We ran Boltzmann equation in r2SCAN+U on Mg₃NiO₄ (space group I4/mmm, #139) (temperature: 300, grain: 20) (remark: without scattering by spins) and found that its mean lattice thermal conductivity at 300 K by the Boltzmann equation in r2SCAN+U is 37.12 W/(m K), its lattice thermal conductivity in its worst direction at 300 K by the Boltzmann equation in r2SCAN+U is 35.14 W/(m K), its ratio of the best direction's lattice thermal conductivity to the worst's at 300 K by the Boltzmann equation in r2SCAN+U is 1.08 and its mean lattice thermal conductivity in r2SCAN+U at 300 K in grains of 20 nm is 9.16 W/(m K).

When calcium metavanadate (space group C2/m, #12) is calculated with DFT-HSE06, the calculated band gap is 4.51 eV.

When Rb₂GeP₂ (space group Ibam, #72) is calculated with r2SCAN+rVV10, the lattice thermal conductivity along a at 300 K by the Boltzmann equation in r2SCAN is 1.17 W/(m K), the lattice thermal conductivity along b at 300 K by the Boltzmann equation in r2SCAN is 0.87 W/(m K), the lattice thermal conductivity along c at 300 K by the Boltzmann equation in r2SCAN is 3.40 W/(m K), the free path beyond which half of the heat is carried at 300 K by the Boltzmann equation in r2SCAN is 14.0 nm, the mean lattice thermal conductivity with one isotope of each element at 300 K by the Boltzmann equation in r2SCAN is 1.86 W/(m K) and the share of the heat-carrying phonons' scattering that is by four-phonon collisions at 300 K by the Boltzmann equation in r2SCAN is 10.8 %.

When Sc₅Ru (space group C2/m, #12) is calculated with DFT-r2SCAN, the largest atomic moment is 0.60 μB, the magnetisation is 0.00 T, the size of the spin polarisation at Fermi level is 0.00 % and the lead of parallel spins over the best other order is -18 meV per magnetic atom.

We ran DFT-HSE06 on KTbO₂ (space group R3̄m, #166) and found that its volume is 16.3 Å³ per atom.

We ran r2SCAN with the coupling to phonons on V3GaC (space group Cmcm) and found that its Sommerfeld coefficient γ in r2SCAN, with any correction for spin-orbit coupling is 9.48 mJ/(mol K²).

When Li₂Tl₂GeTe₄ (space group Fmm2, #42) is calculated with r2SCAN+rVV10, the bulk modulus is 25 GPa.

When CsHg2Br4 (space group P1) is calculated with r2SCAN+rVV10, the magnetic moment is 0.00 μB per atom.

We ran Meep, on r2SCAN with the gap of HSE06 on PrCO (space group C2/m) and found that its wire grid's extinction ratio at 193 nm is 44.5 dB and its wire grid's transmittance at 193 nm is 14 %.

When radium sulphide (space group Fm3̄m, #225) is calculated with r2SCAN+rVV10, the formation energy is -2.29 eV per atom.

We ran r2SCAN+rVV10 on YNiIn₂ (space group Cmcm, #63) and found that its density is 7.71 g/cm³, its energy above competing phases is -26 meV/atom, its cohesive energy is 4.19 eV/atom and its states at Fermi level is 0.41 per eV per atom.

We ran DFT-r2SCAN on cubic double perovskite strontium aluminum niobate (311) (remark: may be polar) and found that its surface energy is 2.37 J/m².